Computed values

[ωB97X-D3(BJ)] gas-phase ligand-exchange reaction MoF5 + TiCl4 → MoClF4 + TiCl3F: Mo-Cl distance (new bond in the first product) = 2.21 Å, Mo-Cl Mayer bond order (new bond in the first product) = 1.17, Hirshfeld charge on the Mo in the first product = 0.98 e, Ti-F distance (new bond in the second product) = 1.73 Å, Ti-F Mayer bond order (new bond in the second product) = 1.03, Hirshfeld charge on the Ti in the second product = 0.52 e
[ωB97X-D3(BJ)] gas-phase TS for protolytic formation of MoClF3 from MoCl2F2 and HF with release of HCl, along the triplet reaction coordinate: Mo-Cl distance (breaking bond) = 2.43 Å, Mo-Cl Mayer bond order (breaking bond) = 0.75, H-F distance (breaking bond) = 1.00 Å, H-F Mayer bond order (breaking bond) = 0.73, Mo-F distance (forming bond) = 2.17 Å, Mo-F Mayer bond order (forming bond) = 0.34
[ωB97X-D3(BJ)] the gas-phase ligand exchange Mo((CH3)3CN)2Cl2 + AlH3 → MoH((CH3)3CN)2Cl + AlH2Cl: Mo-Cl distance (reacting bond in the first reactant) = 2.29 Å, Mo-Cl Mayer bond order (reacting bond in the first reactant) = 0.93, Hirshfeld charge on the Mo in the first reactant = 0.70 e, Al-H distance (reacting bond in the second reactant) = 1.59 Å, Al-H Mayer bond order (reacting bond in the second reactant) = 0.95, Hirshfeld charge on the Al in the second reactant = 0.49 e
[ωB97X-D3(BJ)] reactant complex of the gas-phase abstraction Mo((CH3)3CN)2Cl2 + SiCl3 → Mo((CH3)3CN)2Cl + SiCl4, spin doublet: Mo-Cl distance (bond that the reaction breaks) = 2.30 Å, Mo-Cl Mayer bond order (bond that the reaction breaks) = 1.01, Si-Cl distance (bond that the reaction forms) = 3.22 Å, Si-Cl Mayer bond order (bond that the reaction forms) = 0.00
[ωB97X-D3(BJ)] gas-phase TS for protolytic formation of MoBrCl3 from MoCl4 and HBr with release of HCl, along the triplet reaction coordinate: Mo-Cl distance (breaking bond) = 2.51 Å, Mo-Cl Mayer bond order (breaking bond) = 0.54, H-Br distance (breaking bond) = 2.18 Å, H-Br Mayer bond order (breaking bond) = 0.14, Mo-Br distance (forming bond) = 2.54 Å, Mo-Br Mayer bond order (forming bond) = 0.84
[ωB97X-D3(BJ)] initial complex formed between MoCl4 and H2O2 in the gas phase before protolytic cleavage to Mo(OOH)Cl3 and HCl, triplet multiplicity: Mo-Cl distance (bond that the reaction breaks) = 2.26 Å, Mo-Cl Mayer bond order (bond that the reaction breaks) = 1.00, H-O distance (bond that the reaction breaks) = 0.98 Å, H-O Mayer bond order (bond that the reaction breaks) = 0.94, Mo-O distance (bond that the reaction forms) = 2.30 Å, Mo-O Mayer bond order (bond that the reaction forms) = 0.31
[ωB97X-D3(BJ)] initial complex formed between Mo(NH2)2Cl2 and NH3 in the gas phase before protolytic cleavage to Mo(NH2)3Cl and HCl, triplet multiplicity: Mo-Cl distance (bond that the reaction breaks) = 2.38 Å, Mo-Cl Mayer bond order (bond that the reaction breaks) = 0.94, H-N distance (bond that the reaction breaks) = 1.02 Å, H-N Mayer bond order (bond that the reaction breaks) = 0.95, Mo-N distance (bond that the reaction forms) = 2.21 Å, Mo-N Mayer bond order (bond that the reaction forms) = 0.49
[ωB97X-D3(BJ)] product-side complex on the gas-phase ligand-exchange pathway from MoH3Cl2 + SiH4 to MoH4Cl + SiH3Cl, spin doublet: Mo-Cl distance (bond that the reaction breaks) = 4.07 Å, Mo-Cl Mayer bond order (bond that the reaction breaks) = 0.03, Si-H distance (bond that the reaction breaks) = 2.68 Å, Si-H Mayer bond order (bond that the reaction breaks) = 0.00, Mo-H distance (bond that the reaction forms) = 1.67 Å, Mo-H Mayer bond order (bond that the reaction forms) = 0.94
[ωB97X-D3(BJ)] gas-phase ligand exchange MoCp2Cl2 + Si2H6 → MoHCp2Cl + SiH3SiH2Cl: Mo-Cl distance (reacting bond in the first reactant) = 2.44 Å, Mo-Cl Mayer bond order (reacting bond in the first reactant) = 0.91, Hirshfeld charge on the Mo in the first reactant = 0.50 e, Si-H distance (reacting bond in the second reactant) = 1.49 Å, Si-H Mayer bond order (reacting bond in the second reactant) = 0.95, Hirshfeld charge on the Si at the reaction site in the second reactant = 0.2 e
[ωB97X-D3(BJ)] gas-phase ligand-exchange reaction MoO2I2 + TiCl4 → MoO2ClI + TiCl3I: Mo-Cl distance (new bond in the first product) = 2.24 Å, Mo-Cl Mayer bond order (new bond in the first product) = 1.00, Hirshfeld charge on the Mo in the first product = 0.82 e, Ti-I distance (new bond in the second product) = 2.50 Å, Ti-I Mayer bond order (new bond in the second product) = 1.30, Hirshfeld charge on the Ti in the second product = 0.36 e